Computed values

compound, space group, theory, result
CaNi5Sb3 (calcium nickel antimonide), #63, DFT (r2SCAN), Im ε_inter at ħω = 3 eV 7.5; Im ε_inter at ħω = 5 eV 6.8
MnCo, Pm-3m, DFT (r2SCAN), Im ε_inter at ħω = 0.5 eV 31; Im ε_inter at ħω = 0.75 eV 31; Im ε_inter at ħω = 1 eV 21; Im ε_inter at ħω = 1.25 eV 15; Im ε_inter at ħω = 1.5 eV 12; Im ε_inter at ħω = 2 eV 14